Calculated properties

When tetragonal MgCo₅Ga₄ (space group P4/mmm) is calculated with DFT-HSE06 (remark: doubtful: it includes the strain energy of another functional's geometry), the enthalpy of formation is -0.01 eV per atom.

We ran DFT-r2SCAN on a neutral aluminum antisite on the iridium site in orthorhombic LaIr₂Al₃ (space group Cmcm) (relative to the pure elements, supercell of 24 atoms) and found that its defect formation enthalpy ΔH_f is 1.58 eV.

When a gallium atom occupying an indium lattice site (site 1 of 2) in rhombohedral In₃Te₄ (space group R3̄m) (1/12 substitution) is calculated with HSE06+D3(BJ), the substitutional energy is 0.25 eV.

When orthorhombic BaSr₃SeTe₃ (space group Amm2) is calculated with DFT-r2SCAN (remark: doubtful), the electron band mass is 0.38 m0.

When the rhombohedral InAl₄AsSb₄(112̄0) surface (space group R3m) (t_film = 4.3 Å) is calculated with DFT-r2SCAN, the specific surface energy is 0.47 J/m2.

We ran PET-OMAD-S (machine-learned potential) on a lead atom occupying an indium lattice site in trigonal LaCuIn (space group P31m) (1/9 substitution) and found that its substitutional energy is -0.04 eV.

When a sheet of Mo2Se3Te (space group Pm) (3 layers) is calculated with r2SCAN+D3(BJ), the density of states N(E) averaged over approximately E_F ± 0.2 eV is 0.159 states/eV per atom.

When a (110) surface slab of ErPd₂Sn (approx. thickness 9 Å, Li instead of the outermost Er) is calculated with DFT-PBEsol (remark: doubtful), the net magnetic moment μ is 0.32 μB/atom.

When the (100) surface of YSc2Sb3 (space group I4/mmm) (8.4 Å film) is calculated with DFT (LDA), the work function φ is 4.06 eV.

We ran DFT-r2SCAN on WMo2CrN4 (space group P-6m2) and found that its density of states N(E) averaged over approximately E_F ± 0.4 eV is 0.520 states/eV per atom.

When the cubic Cs₂NaCrF₆(110) surface (space group Fm3̄m) (t_film = 6.1 Å) is calculated with DFT-PBEsol, the highest spin moment of any atom is 2.454 μ_B.

We ran r2SCAN+SOC on a neutral vanadium vacancy in orthorhombic VMo₂ (space group Cmcm) (36-atom supercell, Mo-rich conditions) (remark: doubtful: it includes the strain energy of another functional's geometry) and found that its defect formation enthalpy ΔH_f is 3.58 eV.

When a phosphorus atom occupying a selenium lattice site (site 2 of 2) in monoclinic Y₅SbSe₄ (space group C2/m) (1/20 substitution) is calculated with DFT-r2SCAN, the density of states N(E) averaged over approximately E_F ± 0.4 eV is 0.452 states/eV per atom.

When the tetragonal Cu₈As(110) surface (space group I4/mmm) (t_film = 10.8 Å) is calculated with SCAN+rVV10 (remark: doubtful: it includes the strain energy of another functional's geometry), the specific surface energy is 2.00 J/m2.

When a zinc atom occupying a titanium lattice site in tetragonal Ti₂Ag (space group I4/mmm) (1/18 substitution) is calculated with DFT-r2SCAN, the substitutional energy is 0.08 eV.

When the orthorhombic CaInBr₃(010) surface (space group Cmcm) (t_film = 13.8 Å) is calculated with DFT-r2SCAN, the specific surface energy is 0.11 J/m2.

When Ni3Cu2Ga (space group Cmmm) is calculated with OFR2, the density of states N(E) averaged over approximately E_F ± 0.2 eV is 0.572 states/eV per atom.

When cubic Ca₂NH (space group Fd3̄m) is calculated with r2SCAN+D3(BJ), the calculated band gap is 1.92 eV.

When monoclinic Ag₂B₂S₃Se (space group C2) is calculated with r2SCAN+D3(BJ), the calculated largest gap near E_F is 2.171 eV and the calculated energy gap between occupied and unoccupied states is 2.171 eV.

When a neutral O interstitial in RbZn4P3 (space group R-3m) (32-atom cell) is calculated with HISS, the calculated largest gap near E_F is 1.527 eV and the calculated energy gap between occupied and unoccupied states is 1.527 eV.

We ran DFT-r2SCAN on orthorhombic RuBiO₄ (space group Cmcm) and found that its cell volume per atom is 13.0 A^3/atom.

We ran AK13 on a neutral Mg-on-Ta antisite (site 2 of 2) in MgZrTa2O8 (space group P2) (24-atom cell) and found that its net magnetic moment of the simulation cell (spin only) is 3 μ_B and its highest spin moment of any atom is 0.719 μ_B.

When rhombohedral Li₂CaMgBr₆ (space group R3) is calculated with DFT-r2SCAN, the enthalpy of formation is -1.99 eV per atom.

When monoclinic Tl₂Se₅ (space group C2/m) is calculated with DFT-PBEsol, the enthalpy of formation is -0.14 eV per atom.